DFT results

MgCdZn3Se5 [R3m] (on the lattice of MgCdZn3S5) was studied in RPBE, where its hole mass (harmonic mean over directions) equals 0.445 m_e. NbW2MoSe8 [Pmm2] (+1.5% biaxial strain in the (010) plane) was studied in PBE+D3(BJ), where its energy relative to the unstrained cell equals 5.841 meV/atom and its mean in-plane stress, positive in tension equals 3.122 GPa. t-Te (+2% biaxial strain in the (0001) plane) was studied in PBE+D4, where its energy relative to the unstrained cell equals 3.097 meV/atom and its mean in-plane stress, positive in tension equals 0.741 GPa. Within CHGNet 0.3.0 (machine-learned potential), ordered NiSi0.25Ge0.75 [Pm] (+1.6% biaxial strain in the (010) plane) is found to have an energy relative to the unstrained cell of 1.572 meV/atom and a mean in-plane stress, positive in tension of 1.257 GPa. Experiment gives Pd0.5Co0.5 (alloy) a band gap of 0 eV (metallic, no gap). Within AM05+SOC, L10 CoPd is found to have a calculated band gap of 0.0 eV. ordered Ti0.5Hf0.5C [P63mc] was studied in LDA, where its volume equals 13 Å³/atom. KBiHf2O6 [Amm2] was studied in HSE, where its calculated smallest direct gap equals 5.292 eV. Within r²SCAN+D3(BJ), SnCl4 [P2/c] is found to have a volume of 27 Å³/atom. Within GGA-PBE, Sc2Ta2Al3 [P6/mmm] (remark: doubtful: it includes the strain energy of another functional's geometry) is found to have a formation energy of -0.3 eV/atom. Cu2InAlO4 [P-3m1] (-1.5% uniaxial strain along [0001]) was studied in MACE-MPA-0 (machine-learned potential), where its volume equals 12 Å³/atom. Within r²SCAN, SnWO5 [Pmn21] is found to have a mean electron effective mass of 0.66 m_e. chalcopyrite CdSnAs2 [I-42d] was studied in GGA-PBEsol, where its volume equals 28 Å³/atom.